Compound  Space group  Method  Remark  net magnetic moment μ [μ_B/atom]
Fe$_5$Ga intermetallic  Cmmm  DFT (r2SCAN)  -  2.19
YV5Co3  Pmm2  DFT (r2SCAN)  -  0.09
Mn3Rh4Ge  R-3m  DFT (r2SCAN)  -  0.00
aluminum ruthenium vanadium oxide (Al$_2$RuVO$_6$)  P1  r²SCAN+U  the magnetic order is undecided  0.00
ScWP2  P1  r²SCAN+rVV10  -  0.00
SrNi$_2$(PO$_4$)$_2$  R$\bar{3}$  r²SCAN+U  -  0.00
CoPd3As2  P-62m  DFT (r2SCAN)  -  0.00
Sr2Sb2Te3  R-3m  rev-vdW-DF2  -  0.00